DFT results

formula & symmetry & system & method & remark & result \\
\hline
ZB GaN containing 25% magnesium and 25% zirconium (cation basis) & - & fully relaxed, single Ga24Mg12Zr12N48 SQS & r2SCAN+rVV10 & - & mean Bader charge of Ga 1.61 e; mean Bader charge of Zr 2.26 e; mean Bader charge of Mg 1.69 e; mean Bader charge of N -1.79 e \\
α-quartz silica & P3221 & As_Si–H_i center, total magnetic moment 1 μB for q = +1 and 0 μB for q = 0, metastable configuration at q = 0 & r²SCAN & one charge is never the lowest (negative U); such values missed their lab check & relaxation energy (charge +1, from the geometry of charge 0) 1.32 eV; Huang Rhys factor (charge +1, from the geometry of charge 0) 43; effective phonon energy (charge +1, along the +1/0 configuration coordinate) 25 meV; relaxation energy (charge 0, from the geometry of charge +1) 1.71 eV; Huang Rhys factor (charge 0, from the geometry of charge +1) 57; effective phonon energy (charge 0, along the +1/0 configuration coordinate) 25 meV \\
gas-phase dissociative electron attachment e⁻ + ZnMe(CH2SiMe3) → ZnMe⁻ + CH2SiMe3 & - & - & PBE0-D3(BJ)//ωB97X-D3(BJ) & not checked against measurements & thermochemical threshold energy at 0 K 2.33 eV \\
aqueous cleavage of the Si-N bond of Si(NH2)3-N(SiH3)2 (a cluster model of silicon nitride) by water (helped by NH4⁺) & - & with 3 extra explicit water molecules and 1 M etchant, via an associative route & PBE0-D3(BJ)/SMD//B3LYP-D4 & this method missed its lab check; probably overstates the barrier, as another protonated group would leave first; another path, with a much lower barrier, may be taken instead; ωB97M-V's Si-N barriers are far below those from measured etch rates & Gibbs energy barrier at 25 °C (largest rise from the reactants or any minimum reached first) 75.7 kJ/mol; log10 of the Eyring rate per bond in s⁻¹ (25 °C, 1 mol/L of etchant) -0.5 \\
antipolar o-HfO2 (Pbca) with Ti substituted at 6.25% of the cation sites & - & Hf30Ti2O64 SQS supercell, one configuration, matched to the polar phase's (001) plane at -1% biaxial strain, own lowest-energy orientation & r2SCAN+rVV10 & - & effective coordination number of Ti 6.5; mean bond length of Ti 2.039 Å; effective coordination number of Hf 6.9; mean bond length of Hf 2.126 Å; effective coordination number of O 3.4; mean bond length of O 2.117 Å \\
Zr-doped wurtzite AlN with Zr on 6.25% of cation sites and charge-compensating vacancies on 2.08% of cation sites & - & film orientation (0001), -2% biaxial strain, Al44Zr3N48 simulation cell, one quasi-random structure & LDA & the same calculation in r2SCAN+rVV10 missed its lab check & optical permittivity perpendicular to c 4.72; optical permittivity along c 5.00 \\
first transition state in the aqueous cleavage of the Si-O bond of SiF3-OPO(OH)2 (a cluster model of phosphosilicate glass) by HF with H3O⁺ & - & 3 further explicit waters, etchant at 1 mol/L, its parts already together, associative path; at this point: Si-F forms and H transfer & B3LYP-D4/C-PCM & - & Si-O distance (bond to the leaving group) 1.618 Å; magnitude of the imaginary frequency 163 cm-1; Si-F distance (forming bond) 2.412 Å; angle between the forming bond and the bond to the leaving group 79 degrees \\
cubic boron arsenide & - & Ni_B, defect conc. 1E20/cm3, q = -1, 2 unpaired e⁻, excl. free-carrier scattering & HSE06 (partly with r2SCAN force constants) + T-matrix and Boltzmann transport & the same calculation in r2SCAN missed its lab check on dopants that give free carriers; leaves out scattering by the defect's spin or reorientation; from a small supercell, whose images affect the defect strongly; rough, as an atom is too loosely held to be harmonic & mean phonon-defect scattering rate (1.5 THz) 23 ns⁻¹; mean phonon-defect scattering rate (2 THz) 21 ns⁻¹; mean phonon-defect scattering rate (3 THz) 28 ns⁻¹; mean phonon-defect scattering rate (4 THz) 120 ns⁻¹; mean phonon-defect scattering rate (6 THz) 77 ns⁻¹; mean phonon-defect scattering rate (8 THz) 71 ns⁻¹ \\
fluorinated rutile SnO2(110) (9.3 F/nm²) & - & reaction SnH* + F* + SiH4(g) → SnH2* + SiH3F(g) at a top Sn atom (originally bonded to 5 O and 1 F), periodic surface cell, 1.29 nm² in area & r2SCAN+rVV10 & not checked against measurements; a state may be metastable; sensitive to the slab's thickness & reaction energy of the ligand's uptake 1.42 eV \\
pristine Co(0001) & - & tetrakis(dimethylamido)hafnium adsorbed on a full inhibitor layer of ethanol (bound by EtOH → C2H5O* + ½ H2; 5.4 per nm²), less one molecule per cell,, 1.47 nm² of surface per supercell & rev-vdW-DF2//r2SCAN+rVV10 & not checked against measurements; the reference layer relaxed to a lower form & molecular adsorption energy (negative if bound) -0.55 eV \\
gaseous Al(hfac)⁺ & - & doublet, cation of: (hexafluoroacetylacetonato)aluminium & ωB97X-D3(BJ) & - & Hirshfeld charge on the Al atom 0.84 e; Hirshfeld charge on the hexafluoroacetylacetonato ligand 0.16 e; Hirshfeld spin population on the Al atom 0.90; Hirshfeld spin population on the hexafluoroacetylacetonato ligand 0.10 \\
amorphous InGaZnO4 generated with a cooling rate of 270 K/ps & - & Ga atom (neighbours O at 1.85, 1.85, 1.90 and 1.90 Å; nearest metal Zn at 2.87 Å; 2.46 Å from the defect) at interstitial H (charge +1; as a hydroxyl; nearest metals Zn at 2.3 Å, Zn at 2.4 Å, Ga at 2.5 Å, Ga at 2.8 Å and In at 3.2 Å) & r²SCAN & such values missed their lab check; a learned potential made the glass; the sign means little, as η is near 1 & quadrupole coupling C_Q of ⁷¹Ga -6.8 MHz; field-gradient asymmetry η 0.97 \\
the gas-phase reaction AlCl2(NiPr2) → AlCl2(NHiPr) + propene & - & - & PBE0-D3(BJ) & - & magnitude of the transition state's imaginary frequency 923 cm-1; C-H distance in the transition state (breaking bond) 1.754 Å; N-C distance in the transition state (breaking bond) 1.560 Å; N-H distance in the transition state (forming bond) 1.138 Å \\
beta-Si3N4 & P63/m & Ge on N's site, on the N site with 3 Si neighbours at a mean 1.73 Å, net spin 0 μB at charge +1 and 1 μB at charge 0 & HSE06 & one charge is never the lowest (negative U); such energies were too low in their lab check & vertical emission energy if radiative (electron capture at charge +1) 0.94 eV; vertical photoionization energy (electron release from charge 0) 3.33 eV; vertical emission energy if radiative (hole capture at charge 0) 2.43 eV; vertical photoionization energy (hole release from charge +1) 4.83 eV \\
CH2NH adsorbed on Ru/Si-terminated CsCl-type RuSi(110) & - & - & detailed balance with unit sticking on rev-vdW-DF2 & this method missed its lab check on binding energies & log10 of the desorption rate constant in s⁻¹ (200 °C) 5.4; log10 of the desorption rate constant in s⁻¹ (300 °C) 7.6; log10 of the desorption rate constant in s⁻¹ (400 °C) 9.1 \\
bulk crystalline NiCl2 & R-3m & etch reaction NiCl2(s) + Hdmae(g) → NiCl(dmae)(g) + HCl(g) (dmae = 2-dimethylaminoethoxide) & r2SCAN+rVV10 & - & overall reaction energy per atom removed 2.21 eV \\
Ba2Mg3Si4 & C2/m & r2SCAN structure, axes b < a < c & r2SCAN + Boltzmann transport with a constant relaxation time & this method missed its lab check on Hall coefficients for a constant mean free path; a component's sign depends on the scattering that is assumed & ordinary weak-field Hall coefficient at 295 K (negative if electron-like) (averaged over directions) 37.5 ×10⁻¹⁰ m³/C \\
Si-site-doped SiGe (F-43m) with 8.7×10²⁰ Sb atoms per cm³ (3.7% of that sublattice) & - & ordered alloy, periodically repeated neutral dopants, lattice constants fixed at the undoped r2SCAN values, no SOC & HSE06 on r2SCAN geometries & this method missed its lab check & theoretical change in the band gap (undoped host with as many electrons in jellium) -0.036 eV; optical effective mass (undoped host with as many electrons in jellium) 0.361 m_e; unscreened plasma energy (undoped host with as many electrons in jellium) 1.82 eV \\
gas-phase electron-impact ion-pair formation InCl2(NC4H8) + e⁻ → InCl(NC4H8)⁺ (weakly bound complex) + Cl⁻ + e⁻ & - & ligand: pyrrolidino & B2GP-PLYP-D3(BJ)//ωB97X-D3(BJ) & not checked against measurements & thermochemical threshold energy at 0 K 4.94 eV \\
bixbyite indium oxide & Ia-3 & P_O & r²SCAN & - & Bader charge of the P atom (defect charge +5) 2.41 e; Bader charge of the P atom (defect charge +3) 1.31 e; Bader charge of the P atom (defect charge +1) -0.02 e \\
amorphous In-Ga-Zn oxide (In:Ga:Zn = 1:1:2) & - & In atom (neighbours O at 2.14, 2.14, 2.15, 2.16, 2.33 and 2.35 Å; nearest metal In at 3.17 Å; 2.94 Å from the defect) at interstitial H (charge 0; as H on metal; nearest metals Zn at 1.8 Å, Ga at 2.7 Å, Zn at 2.9 Å, In at 2.9 Å and In at 3.2 Å) & HSE06 on r2SCAN geometries & a learned potential made the glass; the structure isn't a minimum in HSE06; this form is never the stable one in HSE06 & net s spin on the atom (in its PAW sphere) -0.002 electrons; net p spin on the atom (in its PAW sphere) -0.002 electrons; net d spin on the atom (in its PAW sphere) -0.001 electrons \\
BF(NH3) + F channel of gas-phase BF2(NH3) dissociation & - & - & B2GP-PLYP-D3(BJ)//ωB97X-D3(BJ) & not checked against measurements; a ligand is only loosely held, with no true bond & bond dissociation energy at 0 K 5.60 eV \\
a single Si adatom on Al(111) & - & - & r2SCAN+rVV10 & - & distance to the nearest Al atom (at the easiest hop's saddle) 2.41 Å; height above the clean surface's outermost atom (at the easiest hop's saddle) 1.65 Å; magnitude of its Hirshfeld spin moment (at the easiest hop's saddle) 0.00 μB \\
gas-phase reaction Cd(OEt)2 → Cd(OH)(OEt) + C2H4 & - & - & transition-state theory on r2SCAN-D4//PBE0-D3(BJ) & not checked against measurements & log10 of the high-pressure rate constant in s⁻¹ (200 °C) -10.7; log10 of the high-pressure rate constant in s⁻¹ (300 °C) -6.4; log10 of the high-pressure rate constant in s⁻¹ (400 °C) -3.3 \\
(0001) surface of fluorinated α-Al2O3, 10.2 F atoms/nm² & - & reaction Al* + 3 F* + Zn(C2H5)2(g) → Al vacancy + AlF2(C2H5)(g) + ZnF(C2H5)(g) at a top Al atom (originally bonded to 3 F and 3 O), reconstructed surface, 1.37 nm² cell & HSE06-D3(BJ)//r2SCAN+rVV10 & r2SCAN+rVV10 missed its lab check on which materials etch; the starting site has a lower form; the surface has many rebuilt forms, and lower ones may exist & overall reaction energy per atom removed 5.05 eV \\
the gas-phase dissociative electron attachment e⁻ + FeCl2(CO) → FeCl2⁻ + CO & - & - & PBE0-D3(BJ)//ωB97X-D3(BJ) & not checked against measurements & thermochemical threshold energy at 0 K -1.34 eV \\
NO* on Ni(111) & - & slab area 0.85 × 10⁻¹⁴ cm² per cell & optB88-vdW//rev-vdW-DF2 & not checked against measurements; a forced packing, past saturation & mean adsorption energy per adsorbate (negative if bound) (16.5 per nm²) -1.73 eV \\
AlSc & Pm-3m & Sc_Al-V_Al pair & r²SCAN & not checked against measurements; uses lower magnetic states in which it wasn't relaxed & binding energy (positive if they attract) (Al vacancy and Sc on Al's site) 0.00 eV \\
N on O's site in amorphous In-Ga-Zn oxide (In:Ga:Zn = 10:1:1) & - & at an O site originally bonded to In at 2.09 Å, In at 2.15 Å, In at 2.18 Å & HISS & a learned potential made the glass; not checked against measurements, and a related check on crystals missed; one site in one model & transition level below conduction band (+1/-1) 0.81 eV; transition level above valence band (+1/-1) 2.17 eV \\
wurtzite AlN with Zn on 8.33% of the cation sites and Ti on 8.33% of the cation sites & - & (0001) film at 0% biaxial strain, one quasi-random Al40Zn4Ti4N48 cell & GGA-PBEsol & not checked against measurements & static permittivity perpendicular to c (at fixed strain) 9.34; static permittivity along c (at fixed strain) 12.30 \\
dimerized Ge(100)-(2×1) with one terminal Ge-Cl bond per dimer atom & - & etch step (*Ge)2(*GeCl)GeCl + H2O(g) → (*Ge)2GeCl(OH) + *GeHCl (H2O breaking the Ge-Ge dimer bond), simulation box with 1.28 nm² in-plane area & RPBE//r2SCAN+rVV10 & not checked against measurements & adsorption energy before reaction (negative if bound) 0.22 eV; reaction energy (from the separated reactants to the product) 1.51 eV; reaction energy (from the separated reactants to the product, at the best site found) 1.24 eV \\
OH-terminated amorphous HfO2 (6.7 OH nm⁻²) & - & reaction O-H* + Hf(OtBu)4 → O-Hf(OtBu)3* + tBuOH (Hf(OtBu)4 = tetrakis(tert-butoxo)hafnium) at a full inhibitor layer of trimethoxy(propyl)silane (bound by Si(nPr)(OMe)3 + H* → SiC5H13O2* + CH4O; 2.5 per nm²), surface cell area 1.19 nm², p = 10 Pa & transition-state theory on HSE06-D3(BJ)//r2SCAN+rVV10 & not checked against measurements; crowded by its periodic images; from a constrained structure, not a true saddle; one patch of a glass that a learned potential made; with estimated vibrations & log10 of the rate constant of the reaction from the adsorbed state in s⁻¹ (250 °C) -35.0 \\